Calculated properties

| crystal | symmetry | case | method | remark | result |
|---|---|---|---|---|---|
| Cl/Al(110) at a coverage of 4.4 atoms/nm² | - | recoil ejection of Cl from the surface, kick along the outward normal to the Cl atom, which has 1 Cl-Al bond to the surface and is outermost, 0.90 nm² cell at 0 K, one trajectory after a recoil of 4.973 eV | r2SCAN molecular dynamics | - | vertical rise Δz of Cl at 10.17 fs 0.51 angstrom; vertical rise Δz of Cl at 22.26 fs 1.04 angstrom; vertical rise Δz of Cl at 36.47 fs 1.58 angstrom; vertical rise Δz of Cl at 50.37 fs 2.02 angstrom; vertical rise Δz of Cl at 70.02 fs 2.55 angstrom; vertical rise Δz of Cl at 92.87 fs 3.08 angstrom |
| van der Waals bilayer of monolayer GaSe-type AlSe on polar monolayer α-In2Se3-type Ga2Se3 | - | 1×1 on 1×1 cells, the polar layer strained to fit, the polar layer's dipole away from GaSe-type AlSe, which lies on its sixfold side | HSE06 on r2SCAN+rVV10 geometries | not checked against measurements | calculated Eg 1.63 eV |
| amorphous phase of In-Ga-Zn-O with 2:3:1 cation stoichiometry | - | In atom (with a share of the trapped electrons; neighbours O at 2.18, 2.25, 2.25, 2.37 and 2.42 Å; nearest metal Ga at 2.65 Å; 5.7 Å from the defect) at interstitial H (charge -1; as a hydroxyl; nearest metals Ga at 2.3 Å, Ga at 2.4 Å, In at 2.7 Å, In at 2.8 Å and In at 3.0 Å) | r2SCAN ΔSCF | not checked against measurements; a learned potential made the glass; metals trap two of the electrons, and in HSE06 such forms are almost never as stable as charge +1; includes a lasting rearrangement of the glass; without the cell's charged background, about 0.2 eV higher per unit of positive charge | core-electron binding energy shift ΔCEBE of In 3d from the In mean in the defect-free film -0.02 eV |
| (NH2 + H)/AlN(10-10) (one Al-NH2 bond per top Al, one N-H bond per top N) | - | Cl atom (bonded to B) of intact adsorbed BCl3, coverage 1.08 per nm² | HSE06 ΔSCF on r2SCAN+rVV10 geometries | not checked against measurements | Cl 2p3/2 binding energy shift relative to Cl bonded to B in gas-phase BCl3 -3.64 eV |
| indium phosphide (InP) | F-43m, no. 216 | V_P at the P core of the 30° Shockley partial dislocation, Burgers vector 1/6⟨112⟩, line along ⟨110⟩, glide plane (111), core structure: glide set, with its core atoms paired along the line, one defect per 16.7 Å of line | HSE06 on r2SCAN geometries | not checked against measurements | stable q (core site, EF − EV = Eg/2) -1 e; equilibrium charge state q in the bulk for EF = E_VBM + Eg/2 1 e; charge transition level ε(+3/+1) in the bulk, relative to the VBM 0.28 eV; charge transition level ε(+1/-1) in the bulk, relative to the VBM 1.07 eV |
| amorphous In-Zn mixed oxide with a molar In-to-Zn ratio of 1:5 | - | O atom (bonded to 1 In and 3 Zn; 3.76 Å from the defect) at interstitial H (charge -1; as a hydroxyl; nearest metals Zn at 2.4 Å, Zn at 2.4 Å, Zn at 2.5 Å, Zn at 2.6 Å and Zn at 2.6 Å) | r2SCAN | such values missed their lab check; a learned potential made the glass; it may ionize in a larger cell; metals trap two of the electrons, and in HSE06 such forms are almost never as stable as charge +1; includes a lasting rearrangement of the glass | C_Q(¹⁷O) -2.94 MHz; ηQ 0.61 |
| amorphous phase of In-Ga-Zn-O with 1:1:4 cation stoichiometry | - | Ga atom (bonded to 4 O; 3.94 Å from the defect) at interstitial H (charge -1; as a hydroxyl; nearest metals Zn at 2.5 Å, In at 2.6 Å, Zn at 2.9 Å, In at 2.9 Å and Zn at 3.4 Å) | HSE06 on r2SCAN geometries | such values missed their lab check; a learned potential made the glass; metals trap two of the electrons, and in HSE06 such forms are almost never as stable as charge +1; includes a lasting rearrangement of the glass | C_Q(⁷¹Ga) -13.3 MHz |
| amorphous Ga2O3 | - | O atom (bonded to 3 Ga; 3.55 Å from the defect) at interstitial H (charge -1; as a hydroxyl; nearest metals Ga at 2.4 Å, Ga at 2.5 Å, Ga at 2.6 Å, Ga at 2.6 Å and Ga at 2.9 Å) | LAK on r2SCAN geometries | such values missed their lab check; a learned potential made the glass; metals trap two of the electrons; includes a lasting rearrangement of the glass | C_Q(¹⁷O) 4.46 MHz |
| Si(NCO)3⁺ + NCO + 2e⁻ channel in electron ionization of gas-phase Si(NCO)4 | - | - | CCSD(T)//ωB97X-D3(BJ) | not checked against measurements | thermochemical onset at 0 K 12.62 eV |
| diamond(111), with one H on each top C atom | - | etch step (*C)3CH + HCl(g) → (*C)3CCl + H2(g) (HCl replacing H), 0.88 nm² cell | r2SCAN+rVV10 | - | C–Cl distance of the newly created bond at the product geometry 1.87 angstrom |
| diamond cubic silicon | - | pair made of S on a lattice site and S on a lattice site, charge +1, spin 1/2, about D3d symmetry, nucleus: Si with 4 Si at 2.35 to 2.37 Å, 3.8 Å from the atom with the most spin, mean of 12 alike | HSE06 | probably depends on the cell's size; sensitive to the k-mesh; the isotropic part lacks core polarization | ²⁹Si HFC Axx (principal value of smallest magnitude) -11.6 MHz; median-magnitude eigenvalue of A(²⁹Si) -12.3 MHz; largest-magnitude principal component of A(²⁹Si) -13.5 MHz |
| ordered In0.25Al0.75As | P-43m, no. 215 | Zr on the In site, an ordered alloy | DD-RSH-CAM | less sure for a partly filled d or f shell; a lower state may be missing; a charge may not be stable; this method missed its lab check | (-1/0) charge transition level above the VBM 2.20 eV; (-1/0) charge transition level below the CBM 0.06 eV |
| Ni3Sn4 | C2/m, no. 12 | Ni3Sn4-type structure, axes b < c < a, β = 105°, in shear on (100) along [010], other stresses relaxed | r2SCAN | - | strain normal to the shear plane at 21% shear strain 0.8 %; strain normal to the shear plane at 24.5% shear strain 1.6 %; strain normal to the shear plane at 26.2% shear strain 2.4 %; strain normal to the shear plane at 28% shear strain 6.1 % |
| elementary step CH3NH* → CH3N* + H* at the Al/Ru-terminated (110) surface of RuAl | - | - | rev-vdW-DF2 | this method missed its lab check | activation energy (Ea) relative to the adsorbed reactant state 0.62 eV |
| amorphous phase of In-Ga-Zn-O with 1:4:1 cation stoichiometry | - | O atom (neighbours Ga at 1.82 Å (which has 4 O), Ga at 1.85 Å (4 O), Zn at 2.02 Å (5 O)), defect-free, quenched sample 6 | LAK ΔSCF on r2SCAN geometries | not checked against measurements; a learned potential made the glass | core-electron binding energy shift ΔCEBE of O 1s from the O mean in the defect-free film -0.30 eV |
| HF-induced cleavage of the Si-C bond of SiF3-CH2OH in water (cluster model of an as-deposited or plasma-treated low-k film) | - | 3 further explicit waters, etchant at 1 mol/L, associative path | LC-ωPBE-D3(BJ)/SMD//B3LYP-D4 | this method missed its lab check | ΔG‡ at 25 °C (maximum rise in G from the reactants or any prior minimum) 125.8 kJ mol⁻¹; log10 k (Eyring, per bond, k in s⁻¹, 25 °C, 1 M etchant) -9.2 |